Simulation summary

the gas-phase reaction [InCl2(NEt2)]2 → 2 InCl2(NEt2) was studied in r2SCAN-D4//PBE0-D3(BJ) (remark: not checked against measurements), where its heat of dissociation at 298 K equals 247.9 kJ mol⁻¹.
Within r2SCAN-D4//PBE0-D3(BJ), the gas-phase reaction [NbMe5]2 → 2 NbMe5 (remark: not checked against measurements; the dimer is a loose pair) is found to have a heat of dissociation at 298 K of 9.8 kJ mol⁻¹.
Within CCSD(T)//PBE0-D3(BJ), the gas-phase reaction [CaMe2]2 → 2 CaMe2 (remark: not checked against measurements) is found to have a heat of dissociation at 298 K of 224.9 kJ mol⁻¹.
the gas-phase reaction [VH4]2 → 2 VH4 was studied in ωB97M-V//PBE0-D3(BJ) (remark: not checked against measurements; unsure, as CCSD(T) disagrees; a species has a lower, rearranged form), where its heat of dissociation at 298 K equals 232.6 kJ mol⁻¹, its ΔG_r at 298 K and 1 bar equals 187 kJ mol⁻¹, its ΔG_r at 500 K and 1 bar equals 155 kJ mol⁻¹ and its ΔG_r at 700 K and 1 bar equals 123 kJ mol⁻¹.
the gas-phase reaction [CaEt2]2 → 2 CaEt2 was studied in CCSD(T)//PBE0-D3(BJ) (remark: not checked against measurements), where its heat of dissociation at 298 K equals 260.0 kJ mol⁻¹.
the gas-phase reaction [InMe2(SMe)]2 → 2 InMe2(SMe) was studied in ωB97M-V//PBE0-D3(BJ) (remark: not checked against measurements), where its heat of dissociation at 298 K equals 158.1 kJ mol⁻¹, its ΔG_r at 298 K and 1 bar equals 94 kJ mol⁻¹, its ΔG_r at 500 K and 1 bar equals 52 kJ mol⁻¹ and its ΔG_r at 700 K and 1 bar equals 11 kJ mol⁻¹.
Within ωB97M-V//PBE0-D3(BJ), the gas-phase reaction [YCl3]2 → 2 YCl3 (remark: not checked against measurements) is found to have a heat of dissociation at 298 K of 209.4 kJ mol⁻¹, a ΔG_r at 298 K and 1 bar of 159 kJ mol⁻¹, a ΔG_r at 500 K and 1 bar of 122 kJ mol⁻¹ and a ΔG_r at 700 K and 1 bar of 85 kJ mol⁻¹.
Within r2SCAN-D4//PBE0-D3(BJ), the gas-phase reaction [AlH2Et]2 → 2 AlH2Et (remark: not checked against measurements) is found to have a heat of dissociation at 298 K of 159.5 kJ mol⁻¹.
Within PBE0-D3(BJ), the gas-phase reaction [AlMe2(vinyl)]2 → 2 AlMe2(vinyl) (remark: not checked against measurements) is found to have a heat of dissociation at 298 K of 125.2 kJ mol⁻¹ and an entropy of reaction at 298 K and 1 bar of 222 J/(mol K).
Within RPBE//PBE0-D3(BJ), the gas-phase reaction Mo3F15 → 3 MoF5 (remark: not checked against measurements; a ground state's spin is unsure) is found to have a 298 K dissociation enthalpy of 99.5 kJ mol⁻¹.
Within r2SCAN-D4//PBE0-D3(BJ), the gas-phase reaction [Mo(OMe)5]2 → 2 Mo(OMe)5 (remark: not checked against measurements; a ground state's spin is unsure) is found to have a heat of dissociation at 298 K of 133.2 kJ mol⁻¹.
the gas-phase reaction [Cu(OtBu)]2 → 2 Cu(OtBu) was studied in ωB97M-V//PBE0-D3(BJ) (remark: not checked against measurements; unsure, as CCSD(T) disagrees), where its heat of dissociation at 298 K equals 222.1 kJ mol⁻¹, its ΔG_r at 298 K and 1 bar equals 165 kJ mol⁻¹, its ΔG_r at 500 K and 1 bar equals 125 kJ mol⁻¹ and its ΔG_r at 700 K and 1 bar equals 86 kJ mol⁻¹.
the gas-phase reaction [Ge(NH2)2]2 → 2 Ge(NH2)2 was studied in PBE0-D3(BJ) (remark: not checked against measurements), where its heat of dissociation at 298 K equals 82.5 kJ mol⁻¹ and its entropy of reaction at 298 K and 1 bar equals 185 J/(mol K).
Within ωB97M(2)//PBE0-D3(BJ), the gas-phase reaction [GaMe2Br]2 → 2 GaMe2Br is found to have a heat of dissociation at 298 K of 101.0 kJ mol⁻¹.
Within ωB97M(2)//PBE0-D3(BJ), the gas-phase reaction [La(NH2)3]2 → 2 La(NH2)3 (remark: not checked against measurements) is found to have a heat of dissociation at 298 K of 247.7 kJ mol⁻¹.
the gas-phase reaction [Mg(iPr)2]2 → 2 Mg(iPr)2 was studied in PBE0-D3(BJ) (remark: not checked against measurements), where its heat of dissociation at 298 K equals 120.7 kJ mol⁻¹ and its entropy of reaction at 298 K and 1 bar equals 195 J/(mol K).